DFT results

We ran r2SCAN on half-Heusler ScRhTe and found that its lattice parameter along the a axis is 6.282 Å, its volumetric mass density is 7.380 g/cc and its avg. NN distance rNN is 2.720 Å.
We ran HSE06 on BaPt₂BAs (space group No. 107) and found that its computed bandgap energy is 0.0 eV.
When Zr₅Al (space group No. 65) is calculated with PET-MAD-S 1.6 (machine-learned potential), the GH is 27.07 GPa, the polycrystalline Young's modulus (Hill) is 73.35 GPa, the polycrystalline Poisson's ratio ν (Hill average) is 0.355, the longitudinal wave velocity of the polycrystalline aggregate is 4.447 km s⁻¹, the vt (polycrystal) is 2.110 km s⁻¹ and the Debye temperature from elastic wave velocities is 252.2 K.
When CuGa₂S₃Br (space group No. 8) is calculated with r2SCAN+D3(BJ) (remark: doubtful), the one-third of the trace of the high-frequency dielectric tensor is 5.809 and the orientationally averaged refractive index in the long-wavelength limit is 2.410.
When half-Heusler NbFeBi is calculated with LDA, the computed Eg (direct) is 1.375 eV.
When Pb₄Ge₂SeTe₅ (space group No. 156) is calculated with TASK, the conduction-band effective mass is 0.51 mₑ.
When ZrTiMo (space group No. 156) is calculated with PBEsol, the volume is 17 Å^3/atom.
When RhCuTe₄ (space group No. 10) (under uniaxial strain of -1.6% in the [100] direction) is calculated with rev-vdW-DF2, the computed bandgap energy is 0.0 eV.
When Ga₃GeSe₂ (space group No. 71) is calculated with PBEsol, the min. optical phonon freq. at Γ (imag. as negative) is 50.73 cm⁻¹.
When InAl₅P₄Bi₂ (space group No. 156) is calculated with PBEsol (remark: without LO-TO splitting), the highest-frequency Γ mode without LO–TO splitting is 411 cm⁻¹.
When Zr₂Mo₃Ir (space group No. 166) (applied [112̄0]–[11̄00] shear of +1.5%) is calculated with r2SCAN (remark: without LO-TO splitting), the highest-frequency Γ mode without LO–TO splitting is 297 cm⁻¹.
When TiAl₂ (space group No. 10) is calculated with MS2, the average DOS within approximately ±0.2 eV of the Fermi level is 0.506 states/eV per atom.
When Y6Mg2AlIn3 (space group I4mm) is calculated with HSE06, the average DOS within approximately ±0.4 eV of the Fermi level is 0.476 states/eV per atom.
When SbSeBr (antimony selenobromide) (space group No. 36) is calculated with r2SCAN+D3(BJ)-ATM, the computed bandgap energy is 1.1 eV. In the lab, SbSeBr (SbSI type, Pnma) shows a band gap of 1.84 eV.
We ran PBEsol+DMFT on L12 TiPt₃ (under uniaxial strain of +1% in the [111] direction) and found that its largest long-lived d-shell local moment in the paramagnetic state is 0.101 μB, its max. d-shell μ_inst is 1.554 μB and its mass enhancement m*/m is 1.077.
We ran HSE06 on Ba₂TiPdO₆ (space group No. 225) and found that its computed Eg (direct) is 2.100 eV.
We ran DSH on BaZnOSe (space group No. 63) and found that its computed bandgap energy is 3.6 eV.
We ran HSE12 on MgZnZr₆O₂ (space group No. 225) and found that its computed bandgap energy is 0.0 eV.
We ran HSE06 on TaZrCN (space group Pmm2) and found that its volume is 11 Å^3/atom.
We ran LDA on AgCd₂InS₄ (space group No. 121) (under biaxial strain of -4.5% in the (001) plane, other dimensions fixed) and found that its E_strain is 46.60 meV atom⁻¹ and its mean in-plane stress σ∥ (positive = tensile) is -7.679 GPa.
We ran PET-OMat-S (machine-learned potential) on Li₂Sr₂PAs (space group No. 187) and found that its bulk modulus B is 41 GPa.
We ran HISS+SOC on Ga₅Al₃TeSe₇ (space group No. 156) (under biaxial strain of -2.25% in the (0001) plane, other dimensions fixed) and found that its computed bandgap energy is 0.6 eV.
We ran HSE06 on CaY₂SnO₆ (space group No. 146) (+1.5% (101̄0) biaxial strain) (remark: without LO-TO splitting) and found that its highest-frequency Γ mode without LO–TO splitting is 598 cm⁻¹.
When Cd₅ZnTe₃SSe₂ (space group No. 8) is calculated with Stillinger-Weber (force field), the vt (polycrystal) is 2.136 km s⁻¹ and the Debye temperature from elastic wave velocities is 230.0 K.